First-principles data

Cs2AgBiCl6 in P4/mmm, P4/mmm order with 33% unlike pairs by HSE12s (remark: doubtful: it includes the strain energy of another functional's geometry) → energy relative to the Fm-3m order 65.43 meV/atom